DFT (PBEsol) run on LaYSc2O6 [Pmn21, No. 31], neutral La vacancy (VLa), pure-element reservoirs, 40-atom supercell finished: defect formation enthalpy ΔH_f = 12.5 eV
PET-MAD-S 1.6 (machine-learned potential) run on TiCu7Al5 [C2, No. 5], neutral Cu vacancy (VCu) (site 3 of 3), pure-element reservoirs, 26-atom supercell finished: defect formation enthalpy ΔH_f = 1.2 eV
DFT (PBEsol) run on Mg2ScTi3S8 [R-3m, No. 166], neutral Ti vacancy (VTi), pure-element reservoirs, 28-atom supercell finished: defect formation enthalpy ΔH_f = 3.7 eV
LAK run on ScGaAlN3 [Cmc21, No. 36], neutral N vacancy (VN) (next to 2 Al and 2 Ga), pure-element reservoirs, 24-atom supercell (remark: doubtful: it includes the strain energy of another functional's geometry) finished: defect formation enthalpy ΔH_f = 4.9 eV